Simulation summary

compound; space group; method; remark; magnetic moment [μB per atom]
tetragonal BiGa4Sb3; #121; r²SCAN; -; 0.00
NiGa; P6/mmm; GGA-PBEsol; -; 0.00
triclinic V2SiTe4; #2; r2SCAN+rVV10; -; 0.00
cubic CuKSiTe3; #198; r2SCAN+rVV10; -; 0.00
cubic AlIrOsTi; #216; r²SCAN; -; 0.00
monoclinic Zn7Be2As6; #4; r²SCAN; -; 0.00
hexagonal NdCsS2; #194; r2SCAN+rVV10; 4f moments left out; 0.00
NpO3; R-3c; r²SCAN; -; 0.00